compound; symmetry; theory; result; experiment
intermetallic Fe8Co2Ga; C2/m; r2SCAN meta-GGA; "density 8.20 g/cm³; energy above competing phases 26 meV/atom; cohesive energy 4.62 eV/atom; states at Fermi level 0.46 per eV per atom"; -
AgCuHgSiS4; I-4; r2SCAN+rVV10; "density 5.38 g/cm³; energy above competing phases 6 meV/atom; cohesive energy 3.60 eV/atom"; -
zircon-type ScAsO4; I4_1/amd; r2SCAN+rVV10; "density 4.45 g/cm³; energy above competing phases -113 meV/atom; cohesive energy 5.64 eV/atom"; -
ordered Hg0.5Zn0.5O; R-3m; r2SCAN meta-GGA; "density 9.20 g/cm³; energy above competing phases 58 meV/atom; cohesive energy 2.87 eV/atom"; -
CuGeAsTe; R3m; HSE06+D3; "density 5.99 g/cm³; energy above competing phases 72 meV/atom"; -
La2SiP; Cmcm; r2SCAN meta-GGA; "density 5.11 g/cm³; energy above competing phases 11 meV/atom; cohesive energy 5.29 eV/atom; states at Fermi level 0.44 per eV per atom"; -
Sn(PO4)F; Pnma; r2SCAN meta-GGA; "density 4.31 g/cm³; energy above competing phases -5 meV/atom; cohesive energy 4.99 eV/atom"; -
Zr3FeN (zirconium iron nitride); Cmcm; r2SCAN meta-GGA; "density 6.96 g/cm³; energy above competing phases 47 meV/atom; cohesive energy 6.15 eV/atom; states at Fermi level 0.68 per eV per atom"; -
LaMn2Si2 (lanthanum manganese silicide); I4/mmm; r2SCAN meta-GGA; "density 5.48 g/cm³; energy above competing phases -79 meV/atom; cohesive energy 4.58 eV/atom; states at Fermi level 0.58 per eV per atom"; -
intermetallic W3Sn; Pm-3n; r2SCAN meta-GGA; "density 16.68 g/cm³; energy above competing phases 389 meV/atom; cohesive energy 6.40 eV/atom; states at Fermi level 0.49 per eV per atom"; -
BaMn2O4 (barium manganese oxide); Pbcm; r2SCAN+U; "density 5.55 g/cm³; energy above competing phases 63 meV/atom"; -
Ge5Te6; R-3m; vdW-DF-cx; "density 6.41 g/cm³; energy above competing phases 8 meV/atom; states at Fermi level 0.56 per eV per atom"; -
HoBr2F; P63/mmc; r2SCAN+rVV10; "density 6.15 g/cm³; energy above competing phases -8 meV/atom"; -
TlGdW2O8 (thallium gadolinium tungsten oxide); C2/c; r2SCAN+U; "density 8.74 g/cm³; energy above competing phases -39 meV/atom"; -
Sr2CaSb2 (strontium calcium antimonide); Ibam; r2SCAN+rVV10; "density 4.04 g/cm³; energy above competing phases 60 meV/atom; cohesive energy 3.53 eV/atom"; -
Th2SbN2; I4/mmm; r2SCAN meta-GGA; "density 8.94 g/cm³; energy above competing phases -28 meV/atom; cohesive energy 6.55 eV/atom; states at Fermi level 0.18 per eV per atom"; density = 9.17 g/cm³ (U2N2Sb type, X-ray density)